Computed values

r2SCAN run on (0001)-oriented Ti2Mo5 surface [#166], slab thickness = 12.7 Å finished: mean nearest-neighbour (NN) spacing = 2.589 Å, film thickness (nucleus to nucleus) = 11.16 Å, min. internuclear distance = 2.419 Å
PBEsol run on Pt2Pd3Zn2, slab model of the (100) surface, thickness ≈ 13 Å, indices referred to the ordered cell, Au substituted for the outermost Pd finished: mean nearest-neighbour (NN) spacing = 2.612 Å, distance between the outermost atomic planes = 12.28 Å, nearest-neighbour distance from a substitution site to the rest of the slab = 2.645 Å